{"compound": "Sn3Yb5", "space_group": "I4/mcm, no. 140", "system": "neutral interstitial C atom, 32-atom cell", "method": "HSEsol", "density of states within about 0.4 eV of the Fermi level [states/eV per atom]": 0.625}
{"compound": "SnMoS4", "space_group": "Pmmn, no. 59", "method": "rev-vdW-DF2", "volume [Å³ per atom]": 20.5}
{"compound": "MoNbTi6C4", "space_group": "R3m, no. 160", "system": "neutral C monovacancy (next to 1 Mo, 1 Nb and 4 Ti), 24-atom cell", "method": "HSEsol", "density of states within about 0.4 eV of the Fermi level [states/eV per atom]": 0.512}
{"compound": "Sc4STe5", "space_group": "P-1, no. 2", "method": "r2SCAN+SOC", "density of states within about 0.4 eV of the Fermi level [states/eV per atom]": 0.200}
{"compound": "Sc4RuZnGa2", "space_group": "R-3m", "system": "(10-10) surface, 4.0 Å film", "method": "hybrid DFT (HSE06)", "density of states within about 0.2 eV of the Fermi level [states/eV per atom]": 0.617}
{"compound": "DyAgCu4", "space_group": "F-43m", "system": "In substituting for Ag, 1 in 4", "method": "hybrid DFT (HSE06)", "remark": "doubtful: the cells may be in different spin or electronic states, so their differences needn't come from the stated change", "density of states within about 0.4 eV of the Fermi level [states/eV per atom]": 0.365, "spin polarisation near the Fermi level [%]": -3.55, "net spin moment of the cell [μB]": 20.41, "largest spin moment on one atom [μB]": 5.046}
{"compound": "PdNi2Co3FeMn", "space_group": "P-1, no. 2", "method": "hybrid DFT (HSE06)", "remark": "doubtful: it includes the strain energy of another functional's geometry", "formation energy [eV per atom]": -0.18}
{"compound": "Sc3Co2Si4", "space_group": "C2/m", "system": "(010) surface, 7.8 Å film", "method": "hybrid DFT (HSE06)", "calculated band gap [eV]": 0.00}
{"compound": "Al2Au4ScCa", "space_group": "R-3m, no. 166", "system": "Sn replacing Al, 1 in 8", "method": "hybrid DFT (HSE06)", "density of states within about 0.4 eV of the Fermi level [states/eV per atom]": 0.322}
{"compound": "Zn3Pd(100)", "space_group": "I4/mmm, no. 139", "system": "9.2 Å film", "method": "r2SCAN-L", "density of states within about 0.2 eV of the Fermi level [states/eV per atom]": 0.317}
{"compound": "Mo3RuCo2Si3", "space_group": "P3m1", "system": "Ni substituting for Si (next to 3 Co, 3 Mo, 1 Ru and 3 Si), 1 in 12", "method": "hybrid DFT (HSE06)", "remark": "doubtful: the cells may differ in a second way, such as a distortion that only some of them made, so their differences needn't come from the stated change", "density of states within about 0.4 eV of the Fermi level [states/eV per atom]": 0.394}
{"compound": "GaRhLa", "space_group": "P-62m, no. 189", "method": "r2SCAN+SOC", "remark": "doubtful: it includes the strain energy of another functional's geometry", "formation energy [eV per atom]": -0.85}